Q: What does RPBE at r²SCAN's lattice give for the (Be(Al) + Si(Al)) complex in zinc-blende AlAs (charge 0, Cs symmetry)?
A: The mean distance from Be to 4 As neighbours (for the defect's Be, 64-site cell, one k-point) is 2.295 Å and the mean distance from Si to 4 As neighbours (for the defect's Si, 64-site cell, one k-point) is 2.410 Å.